DFT results

At the RPBE//rev-vdW-DF2 level, *RhCl(PF3)2 + *Al → *Rh(PF3)2 + *AlCl on Rh(111) (remark: this method puts whole depositions too far uphill) shows a ΔE_rxn (species adsorbed separately) of -1.29 eV.
At the optB88-vdW//rev-vdW-DF2 level, the reaction (CH3)3CN* → CH3C(CH3)CH3* + N* on Si-terminated tetragonal WSi2(112) (remark: not checked against measurements) shows a ΔE_rxn (species adsorbed separately) of -0.72 eV.
At the RPBE//rev-vdW-DF2 level, CNH* → NH* + C* on Mo(111) (remark: not checked against measurements) shows a ΔE_rxn (species adsorbed separately) of -0.36 eV.
At the rev-vdW-DF2 level, SiF2I(ads) → SiFI(ads) + F(ads) on Si-terminated PtSi(011) (axes b < a < c) (remark: not checked against measurements) shows a ΔE_rxn (species adsorbed separately) of -0.28 eV.